Calculated properties

In$_2$S$_3$ (indium sulfide) (Imm2, orthorhombic) by r2SCAN and r2SCAN+rVV10 -> highest polar longitudinal frequency 386 cm-1
Na2CaVO(PO4)2 (Pnma) by r2SCAN+U -> rms displacement at 298 K (O, a) 0.087 Å, rms displacement at 298 K (O, b) 0.093 Å, rms displacement at 298 K (O, c) 0.088 Å
Sn$_2$TiO$_6$ (P4$_2$/mnm, tetragonal), at 300 K by r2SCAN meta-GGA -> frequency below which heat is carried in 100 nm grains (50%) 113 cm-1, frequency below which heat is carried in 100 nm grains (90%) 269 cm-1
In$_3$AsSe$_3$ (Cm, monoclinic), holes by r2SCAN+SOC (remark: The undoped crystal's own electrons and holes change the coefficient by 10 μV/K or more up to 10¹⁸ per cm³ at 600 K and up to 10¹⁹ at 900 K, and the second set's often at heavier doping and lower temperature too. Those values, of which some even have their sign reversed, hang on the gap, and on giving electrons and holes the same relaxation time. r2SCAN usually makes a gap too narrow. HSE06 gives these bands a gap of 0.91 eV) -> Seebeck coefficient at 600 K (doping 1e+18 per cm³) 236 μV/K, Seebeck coefficient at 600 K (doping 1e+19 per cm³) 450 μV/K, Seebeck coefficient at 600 K (doping 1e+20 per cm³) 259 μV/K, Seebeck coefficient at 600 K (doping 1e+21 per cm³) 66 μV/K